Calculated properties

When hexagonal H2InNPb [P-6m2] (keeping the CaInNH2 lattice) is calculated with TPSS (remark: doubtful), the density of electronic states g(E) within roughly 0.2 eV on either side of the Fermi level is 0.123 states/eV per atom.